Calculated properties

molybdenum phosphide (P$\bar{6}$m2), dissolved Sn, element-rich limits at μ$_{i}$ = μ$_{i}$(pure element) or where a vacancy formation energy reaches zero, other compounds neglected; RPBE on r2SCAN geometries (remark: the same calculation in r2SCAN missed its lab check); Mo-rich equilibrium activation enthalpy of diffusion via V_P, with its most stable site as the zero of energy: 3.52 eV; equilibrium activation energy Q for diffusion via P vacancies in the P-rich limit, measured from its lowest-energy site: 4.78 eV